First-principles data

| crystal | space group | theory | lowest photon energy with direct absorption coefficient α_dir ≥ 1 μm⁻¹ [eV] | calculated absorption onset relative to the band gap [eV] | lowest photon energy with direct absorption coefficient α_dir ≥ 10 μm⁻¹ [eV] | 589 nm absorption coefficient due to k-conserving transitions [per μm] | ideal PCE at 0.5 μm absorber thickness (direct transitions only) [%] |
|---|---|---|---|---|---|---|---|
| monoclinic KPb2YBr8 | P2/m, No. 10 | r²SCAN shifted to the HSE06 gap with spin–orbit coupling | 3.54 | 0.29 | 3.73 | 0.00 | 1.1 |
| trigonal Rb2Ga2Sb2O7 | P-3m1, No. 164 | r²SCAN shifted to the HSE06 gap | 4.75 | 0.19 | 4.85 | 0.00 | 0.0 |
| monoclinic SrB2S4 | Cc, No. 9 | r²SCAN shifted to the HSE06 gap | 3.90 | 0.25 | 4.37 | 0.00 | 0.1 |
| monoclinic K2U2MoO10 | P21/c, No. 14 | r²SCAN shifted to the HSE06 gap with spin–orbit coupling | 3.27 | 0.05 | 3.92 | 0.00 | 2.0 |
| monoclinic KHgPdF6 | C2, No. 5 | r²SCAN shifted to the HSE06 gap | 3.10 | 0.03 | 5.84 | 0.00 | 1.0 |
| C13H13NOS | P21 | r²SCAN+rVV10 shifted to the HSE06 gap | 3.94 | 0.05 | 3.95 | 0.00 | 0.1 |
| triclinic C10H20N4O3 | P-1, No. 2 | r²SCAN+rVV10 shifted to the HSE06 gap | 5.72 | 0.25 | 6.07 | 0.00 | 0.0 |
| tetragonal AuPO4 (gold(III) phosphate) | I-4, No. 82 | r²SCAN shifted to the HSE06 gap | 3.67 | 0.36 | 3.68 | 0.00 | 0.6 |